Computed values

Task: estimate the r²SCAN+rVV10 result for 3R-tungsten diselenide (calculated at 300 K).
Answer: v_median of heat carriers along the axis of smallest κ 1.1 km/s and median relaxation time of heat-carrying phonons along the lowest-κ direction 99 ps

Task: estimate the DFT-r2SCAN result for As1 F1 Mg1 Sr1 [P4/nmm] (calculated at 600 K).
Answer: median group velocity vg of the heat carriers in the direction of maximum thermal conductivity 1.7 km/s and median relaxation time of heat-carrying phonons along the highest-κ direction 2.6 ps

Q: What does r²SCAN+rVV10 give for Cl4 Np1 O1 [I4/m] (calculated at 300 K)?
A: The v_median of heat carriers along the axis of smallest κ is 1.2 km/s and the median relaxation time of heat-carrying phonons along the lowest-κ direction is 5.9 ps.

Q: What does DFT-r2SCAN give for As2 Ge1 O7 [P-1] (calculated at 600 K)?
A: The v_median of heat carriers along the axis of smallest κ is 1.7 km/s and the median relaxation time of heat-carrying phonons along the lowest-κ direction is 5.3 ps.

Q: What does DFT-r2SCAN give for Ca2Ge7O16 [P-4b2] (at 300 K)?
A: The median group velocity vg of the heat carriers in the direction of maximum thermal conductivity is 1.9 km/s and the median relaxation time of heat-carrying phonons along the highest-κ direction is 4.3 ps.

Task: estimate the r²SCAN+rVV10 result for Rh2Te2IBr [Cm] (at 600 K).
Answer: median group velocity vg of the heat carriers in the direction of maximum thermal conductivity 1.6 km/s and median relaxation time of heat-carrying phonons along the highest-κ direction 8.1 ps

Q: What does DFT-r2SCAN give for Cd1 Ga4 P4 S1 [R3m] (calculated at 300 K)?
A: The v_median of heat carriers along the axis of smallest κ is 2.6 km/s and the median relaxation time of heat-carrying phonons along the lowest-κ direction is 110 ps.

Q: What does DFT-r2SCAN give for Ca2 Co1 Cu1 N2 [Pmmm] (calculated at 300 K)?
A: The median group velocity vg of the heat carriers in the direction of maximum thermal conductivity is 4.4 km/s and the median relaxation time of heat-carrying phonons along the highest-κ direction is 6.3 ps.